Simulation summary

compound	symmetry	case	method	remark	result
TiSi2	Cmcm, orthorhombic	F at a vacancy trap on the Si sublattice, minimum-energy Si position, F coordination: 3 Ti + 3 Si	RPBE on rescaled r2SCAN geometries	not checked against measurements	binding energy of interstitial F to the vacancy (positive if they attract, without zero-point energy) 2.27 eV; binding energy of interstitial F to the vacancy (positive if they attract, with zero-point energy from r2SCAN) 2.29 eV
Ti-doped polar orthorhombic Hf0.5Zr0.5O2 (Pca2₁) with Ti on 6.25% of cation sites	-	(111) film, biaxial strain ε = +3%, one Hf15Zr15Ti2O64 quasirandom cell, lowest-lying unconstrained +P to −P path found, 32 f.u.	LDA	not checked against measurements	switching barrier 8.5 meV per formula unit
hydroxylated α-Al2O3(0001) with 15.3 bridging OH/nm², after adsorption of 5.8 HCl/nm²	-	removal of one surface atom as H2O(g), 1.37 nm² surface cell	HSE06//r2SCAN+rVV10	not checked against measurements; an upper bound	removal energy (at the easiest site found, with any ligands taken from the surface) 1.09 eV
polar orthorhombic ZrO2	-	Sb substituting for Zr (Sb_Zr), chemical potentials referenced to the elemental phases	HSE06	a hybrid suits this metal reservoir poorly; not checked against measurements	formation energy with Fermi level in mid gap 7.25 eV; most stable charge with Fermi level in mid gap 1 e; formation energy with Fermi level at valence band top (charge +1) 4.49 eV; formation energy with Fermi level at valence band top (charge -1) 10.95 eV
TiO2 in the rutile structure with Al on 1 of the Ti sites and H on 1 of the interstitial sites in 8 formula units	-	most stable configuration found, (110)-oriented film, 0% in-plane biaxial strain, P1 symmetry	r2SCAN+rVV10	not checked against measurements	strain energy relative to the stress-free cell 0.0 meV per formula unit; mean in-plane stress (positive if tensile) 0.0 GPa
the reaction CH3CHCH2* → CH3CCH2* + H* on Si-terminated tetragonal WSi2(112)	-	-	rev-vdW-DF2	-	C-H distance in the transition state (breaking bond) 1.82 Å; magnitude of the transition state's imaginary frequency (rigid slab) 598 cm-1; net Bader charge on the adsorbate in the transition state -1.61 e; zero-point correction to the forward barrier -0.18 eV
amorphous SiO2 with 4.1 OH per nm²	-	reaction O-H* + AlMe2(OiPr) → O-AlMe(OiPr)* + CH4 (AlMe2(OiPr) = isopropoxodimethylaluminium) at a full inhibitor layer of (dimethylamino)trimethylsilane (bound by SiMe3(NMe2) + H* → SiC3H9* + C2H7N; 2.8 per nm²), less one molecule per cell,, 1.45 nm² cell, gas at 10 Pa	transition-state theory on rev-vdW-DF2//r2SCAN+rVV10	not checked against measurements; an unconfirmed saddle; one patch of a glass that a learned potential made; the slab has a lower form; with estimated vibrations	log10 of the rate constant of the reaction from the adsorbed state in s⁻¹ (250 °C) 6.8
one chromium atom on free-standing monolayer 1H-WS2 with a vacancy of one tungsten and three of its sulfur neighbours (cut from the upper face)	-	-	RPBE on r2SCAN+rVV10 geometries	the same calculation in r2SCAN+rVV10 missed its lab check	binding energy (at its deepest site, against the free atom, positive if bound) 4.46 eV; energy relative to the free atom (at the transition state for passing through) -4.23 eV; energy relative to an adatom on the pristine sheet (at its deepest site) -3.91 eV; energy relative to an adatom on the pristine sheet (at the transition state for passing through) -3.69 eV
parallel bilayer of H-MoTe2 in AbA AbA stacking	-	vertical pressure P_z = 8 GPa, site labels in bottom-up order, uppercase anions	HSE06-D3(BJ) on r2SCAN+rVV10 geometries	not checked against measurements; sensitive to the layer spacing, which this method didn't relax	energy (enthalpy) relative to AbA BcB stacking 608.69 meV per unit cell
wurtzite polymorph of Al0.83Sc0.17N with 4.17 vacancies per 100 cation sites charge-balanced by 4.17 vacancies per 100 N sites	-	fully relaxed, one Al38Sc8N46 SQS, uniform switching through the layered hexagonal (P6_3/mmc) structure	PBEsol	not checked against measurements	switching barrier 58.4 meV per formula unit; energy of the reversed state relative to the start, with the dopants left in place 0.3 meV per formula unit
Ti solute at the Σ13(510)[001] symmetric tilt grain boundary of fcc Cu	-	on Cu sites, solute coverage 1.02 atoms/nm²	PBEsol + Landauer transport	the same calculation in r2SCAN missed its lab check on pure metals' clean boundaries; what a magnetic solute adds depends strongly on the functional; the functionals differ on the solute's moment; may not be converged; its magnetic state is unsure	specific resistance of one spin channel alone (spin up) 0.493 fΩ m²; specific resistance of one spin channel alone (spin down) 0.493 fΩ m²
yttrium-doped ZrO2, antipolar orthorhombic phase (Pbca), 6.25% of cation sites doped, 1.56% of oxygen sites vacant as compensation	-	+3% biaxial strain relative to the polar phase's (001) plane, lowest-energy orientation for this phase, one Zr30Y2O63 SQS cell	LDA	not checked against measurements	shortest edge of the pseudocubic cell 4.876 Å; middle edge of the pseudocubic cell 5.183 Å; longest edge of the pseudocubic cell 5.377 Å